Computed values

| compound | symmetry | case | theory | remark | result |
|---|---|---|---|---|---|
| monoclinic HgZn₄Se₃STe | Pm | - | optB88-vdW | doubtful: it includes the strain energy of another functional's geometry | formation energy referenced to the R3m phases of HgZn₄Se₄Te and HgZn₄S₄Te 5.233 meV/atom |
| trigonal ScGa₂F₉ | P3̄m1 | - | PET-MAD-S 1.6 (machine-learned potential) | doubtful: the cell and its end members may not have kept one structure | formation energy referenced to the Pm3̄m phases of ScF₃ and GaF₃ -2.474 meV/atom |
| TaMo15 | Pm-3m | W substituting for Mo (site 2 of 4), 1 in 30 | r2SCAN+SOC | doubtful: it includes the strain energy of another functional's geometry | substitutional energy 0.02 eV |
| monoclinic UPb₂TeO₈ | P2₁/c | neutral oxygen-site vacancy (site 3 of 4), simulation box of 24 atoms | HSE06 hybrid DFT | - | theoretical energy gap between occupied and unoccupied states 1.028 eV; total spin moment m_s of the cell 2 Bohr magnetons; maximum spin magnetic moment on a single atom 1.107 Bohr magnetons |
| tetragonal CuIn₄AlSe₈ | P4̄2m | - | DD-r2SCANH | - | theoretical largest E_g near the Fermi energy 1.418 eV; theoretical energy gap between occupied and unoccupied states 1.418 eV |
| monoclinic Mg₂Zn₃Se₂Te₃ | Cm | substitutional copper impurity at the zinc site (site 1 of 3), 1/9 substitution | DFT (PBEsol) | - | theoretical largest E_g near the Fermi energy 0.391 eV; theoretical energy gap between occupied and unoccupied states 0.000 eV |
| 1T-PtSe₂ | - | substitutional scandium impurity at the platinum site, 1/9 substitution | rVV10 | - | substitutional energy -2.23 eV |
| trigonal NiAuAgIn₂ | P3m1 | - | DFT (PBEsol) | - | density of states within about 0.2 eV of the Fermi energy 0.472 states/eV per atom; Hill shear modulus 25.27 GPa; Hill-averaged Young's modulus 70.17 GPa; elastic stiffness c11 143.5 GPa; elastic stiffness c12 104.0 GPa; elastic stiffness c13 69.35 GPa |
| NaCl-type ScSe(110) surface | - | 3.8 Å thick layer | DFT (PBEsol) | - | work function φ 3.26 eV |
| rhombohedral Ti₂RhNiSb₂ | R3m | - | DFT (PBEsol) | - | a 4.211 angstrom; lattice parameter c 20.85 angstrom; density 7.792 g/cm^3; mean nearest-neighbour distance 2.554 angstrom; shortest interatomic distance d_min 2.523 angstrom |
| monoclinic HgZn₇SeTe₇ | Pm | neutral tellurium-site vacancy (site 2 of 7), relative to the pure elements, supercell of 32 atoms | DFT-LDA | - | formation enthalpy 3.17 eV |
| Pu2Ir | P31m | Cu substituting for Ir (site 2 of 2), 1 in 9 | DFT (PBEsol) | - | a 7.442 angstrom; lattice parameter c 4.148 angstrom; average distance from the dopant site to its 9 nearest neighbors 2.916 angstrom; volume change per atom -0.252 % |